{"compound": "BiSbTe3", "system": "freestanding sheet", "method": "r²SCAN+D4", "calculated E_g (direct) [eV]": 1.187}
{"compound": "ZnHgSSe", "space_group": "P3m1, trigonal", "method": "LDA", "volume per atom [A^3/atom]": 23.2}
{"compound": "CaF2", "space_group": "Fm-3m", "system": "-1% biaxial strain in the (001) plane", "method": "PBEsol", "ε_∞ (isotropic average)": 2.291, "static refractive index n(0) averaged over directions": 1.514, "linear birefringence (e-ray index minus o-ray index)": 0.007, "experiment": "CaF2 (Fm-3m): size of the birefringence 0.0025 (evaporated film, from columnar microstructure, optic axis normal to film); unstrained CaF2 (Fm-3m): electronic permittivity 2.05, refractive index 1.42 (approximate, infrared)"}
{"compound": "1T-LiTiS2", "space_group": "P-3m1", "method": "LDA", "DOS near E_F (about ±0.2 eV) [states/eV per atom]": 0.473, "average v_F [10⁵ m/s]": 4.012}